gas-phase dissociation ZnMe(O2CH)⁺ → ZnMe + O2CH⁺ (rearranged) by ωB97M-V//ωB97X-D3(BJ) (remark: not checked against measurements) -> dissociation energy D_0 2.28 eV
Pca2_1 ZrO2 (001) slab in vacuum (6 cation layers), polar direction c, strained +3% along both in-plane directions, compensating ions added per 28 Å² cell: 1 OH⁻ on the positive side, 1 H⁺ on the negative side by r²SCAN+rVV10 (remark: not checked against measurements; sensitive to the arrangement of H; the k-mesh can miss a band edge) -> ionisation energy EI on the P+ side 6.74 eV, ionization energy (IE) at the face with negative polarization charge 6.24 eV, EA (positive polar face) 2.77 eV, electron affinity (negative polarization face) 2.28 eV, computed band gap Eg (counting any surface states) 4.0 eV
gaseous Ru(C6H6)(chd), name: (benzene)(1,3-cyclohexadiene)ruthenium by binary-encounter-Bethe (BEB) theory on Hartree-Fock orbitals with an ωB97M-V threshold (remark: not checked against measurements; Hartree-Fock's electronic state may differ from DFT's) -> total cross section for ionization by electron impact at 8 eV 0.344 Å², total cross section for ionization by electron impact at 10 eV 1.41 Å², total cross section for ionization by electron impact at 12 eV 3.13 Å², total cross section for ionization by electron impact at 15 eV 6.66 Å², total cross section for ionization by electron impact at 20 eV 13.3 Å², total cross section for ionization by electron impact at 30 eV 23.2 Å²
adsorbate-free Si0.25Ge0.75(001)-(2×1), reaction SiH4(g) → SiH3* + H* (dissociative adsorption) at the two atoms of one dimer (bare Si and bare Si), 2.51 nm² supercell by HSE06-D3(BJ)//r²SCAN+rVV10 (remark: not checked against measurements; one random arrangement of the alloy) -> adsorption energy of the reactant before it reacts (negative values mean binding) -0.41 eV, E_rxn (product vs. separated reactants) -2.25 eV
Ni2Si (space group Pnma), Pt on Ni's site, the 4c Ni site whose nearest neighbor is Si at 2.29 Å by r2SCAN meta-GGA (remark: not checked against measurements) -> defect formation energy relative to the lowest-energy Pt site at the Ni-rich limit where a native defect becomes spontaneous 0.07 eV, defect formation energy relative to the lowest-energy Pt site at the Si-rich limit where a native defect becomes spontaneous 0.07 eV, ΔEf relative to the most stable Pt site (midpoint chemical potentials) 0.07 eV
monoclinic gallium oxide, fluorine-carbon pair (F_O–C_O), charge +1, on the O site with 3 Ga at 1.84 to 1.94 Å, atom: C with 1 O at 1.62 Å and 3 Ga at 1.93 to 1.95 Å, part of the defect by r²SCAN ΔSCF (remark: such values missed their lab check) -> initial-state C 1s binding-energy shift with respect to the C interstitial with charge +4 -6.91 eV
Pca2_1 Hf0.5Zr0.5O2 (111) slab in vacuum (5 cation layers), P ∥ c, alternating Hf/Zr planes, 4 HF(ads)/45 Å² on each face by LDA on r²SCAN+rVV10 geometries (remark: not checked against measurements; includes the effect of the field from its faces' net charge) -> slab energy in excess of the bulk crystal and free HF at 0 K, divided by the total area of both surfaces -1.024 J/m², excess energy over the bulk monoclinic (P21/c) polymorph and free HF molecules at 0 K -246.8 meV per cation, average adsorption energy E_ads per HF molecule, referenced to the clean slab (negative if favourable) -1.851 eV
rutile TiO2/GeO2 (100) superlattice, 2 and 2 cation planes in turn, stress-free, space group Pmn21, the ideal rutile cell's axes by GGA-PBEsol (remark: not checked against measurements) -> a 4.521 Å, b 4.515 Å, unit cell parameter c 2.906 Å, Vf.u. 29.66 Å³
the gas-phase dissociative electron attachment e⁻ + RhI(CO)2 → Rh(CO)2⁻ + I by ωB97M-V//ωB97X-D3(BJ) (remark: not checked against measurements) -> thermochemical threshold Eth(0 K) 0.72 eV
gas-phase ion-pair formation e⁻ + Ta(NEt)F3 → Ta(NEt)F2⁺ + F⁻ + e⁻ by B2GP-PLYP-D3(BJ)//ωB97X-D3(BJ) (remark: not checked against measurements) -> thermochemical threshold Eth(0 K) 11.00 eV
interstitial C at the coincidence interface of tetragonal MoSi2(110) with β-Si3N4(0001), one solute atom per 0.53 nm², with Si3N4 strained 3.1% and 2.8% to fit a 3:1 surface-cell match at 29.9° rotation by GGA-PBEsol (remark: the same calculation in r2SCAN missed its lab check; an idealized interface, with no sites tried inside the Si3N4; the fracture surfaces are metastable; includes a transfer of charge that parted faces wouldn't have) -> ΔW_sep per solute atom (Rice-Wang), solute on the Si3N4 fracture surface, negative for embrittlement 1.36 eV
gaseous GaMeCl2, name: dichloro(methyl)gallium by ωB97X-D3(BJ) -> interatomic distance d(Ga-C) 1.940 Å, r(Ga-Cl) (center to ligand) 2.133 Å, θ_C-Ga-Cl 123 °, θ(Cl–Ga–Cl) 114 °
*CHCHO → *C2H2 + *O over Pt(111) by rev-vdW-DF2 (remark: not checked against measurements) -> reaction energy for separately adsorbed reactants and products 0.40 eV
Cu2O(100) with 5.6 bridging OH per nm² (a model of copper's native oxide) versus methylated amorphous SiO2 (a model of SiOCH), with 2.8 Si-CH3 and 1.4 OH per nm², initial uptake of bis(ethylcyclopentadienyl)ruthenium after the inhibitor aniline (100 Pa; a full layer wherever it stays), precursor at 10 Pa by transition-state theory on optB88-vdW//r²SCAN+rVV10 (no better than guessing on published processes) (remark: r2SCAN+rVV10 missed its lab check on sticking probabilities; first steps on ideal surfaces, not a film's selectivity; one patch of a glass that a learned potential made; the limits are for a further step that takes 1 s or no time; the slab may have a lower form; this approach missed its lab check on selectivity; uptake on SiOCH is rough; uptake on oxidised Cu is rough) -> lower-bound estimate of the decadic logarithm of the uptake-rate ratio of oxidised Cu to SiOCH at 150 °C -21.9, upper bound on log10(rox-Cu/r_SiOCH) at 150 °C -18.2
anatase TiO2 supercell of 8 formula units with 2 Ti replaced by Lu and 1 O vacancy, relaxed to zero stress, lowest-energy configuration sampled by r²SCAN+rVV10 (remark: this method missed its lab check; the anatase cell is probably only metastable; the anatase cell is partly reconstructed; these methods wrongly put other TiO2 phases below rutile) -> energy difference ΔE relative to the rutile structure -47.7 meV per formula unit
osmium (space group P63/mmc), freestanding 0.43-nm-thick (0001)-oriented thin film, number of atomic layers N = 2 by PBEsol on rescaled r²SCAN geometries (remark: this method missed its lab check on elements' work functions) -> Φ 5.16 eV